Calculated properties

Crystal; Case; Functional; Remark; Result
fluorinated monoclinic HfO2(001), with 7.6 bridging F per nm²; "Si atom (in C6H15O3Si; bonded to 3 O, and to O of the surface) of reacted Si(OEt)4 (split into C6H15O3Si (on Hf and O) and C2H5O (on Hf)), coverage 0.95 per nm²"; r²SCAN+rVV10; "one of several forms of this termination; the surface is metastable, as it has a lower form; other products may be lower"; "minimum Si–O bond length 1.60 Å; distance from Si to its farthest bonded O neighbor 1.68 Å; r(Si_ads–O_surf) 1.64 Å; Δz above the uppermost heavy atom of the adsorbate-free surface 1.3 Å"
gaseous Hf(NMe2)3(NEtMe); name: tris(dimethylamido)(ethylmethylamido)hafnium; G0W0@ωB97X-D3(BJ)//ωB97X-D3(BJ); not checked against measurements; "electron binding energy of occupied level 7, numbered downward from the highest with degenerate levels taken together 12.5 eV; electron binding energy of occupied level 8, numbered downward from the highest with degenerate levels taken together 12.8 eV; electron binding energy of occupied level 9, numbered downward from the highest with degenerate levels taken together 13.2 eV; electron binding energy of occupied level 10, numbered downward from the highest with degenerate levels taken together 13.5 eV; electron binding energy of occupied level 11, numbered downward from the highest with degenerate levels taken together 14.3 eV; electron binding energy of occupied level 12, numbered downward from the highest with degenerate levels taken together 14.7 eV"
Ge(100)-(2×1), with one OH and one H on each dimer, and every OH on the same side of the row; etch step (*Ge)2(*GeH)Ge(OH) + HF(g) → (*Ge)2(*GeH)GeF + H2O(g) (HF replacing OH), at the Ge that starts bonded to O at 1.80, Ge at 2.44, Ge at 2.45 and Ge at 2.52 Å, whose 1.80 Å bond breaks, 1.28 nm² cell; transition-state theory on HSE06-D3(BJ)//r²SCAN+rVV10 with a ωB97M-V cluster correction; r2SCAN+rVV10 missed its lab check on barriers; "log10 of the forward rate per vacant site (s⁻¹) from the gas at a reactant partial pressure of 1 Torr and 250 °C 2.4; log10 of the forward rate per vacant site (s⁻¹) from the gas at a reactant partial pressure of 1 Torr and 600 °C 2.2; log10 of the elementary-step rate constant in s⁻¹ from the adsorbed state at T = 25 °C 1.7; log10 of the elementary-step rate constant in s⁻¹ from the adsorbed state at T = 250 °C 6.2; log10 of the elementary-step rate constant in s⁻¹ from the adsorbed state at T = 600 °C 8.5"
amorphous Ga-Zn-O with Ga:Zn = 1:1; Zn atom (bonded to 4 O at 1.94 to 2.05 Å), pristine structure from quench run 5; r²SCAN; "such values missed their lab check; a learned potential made the glass"; "⁶⁷Zn quadrupole coupling C_Q (eQV_zz/h) 7.0 MHz; ηQ 0.86"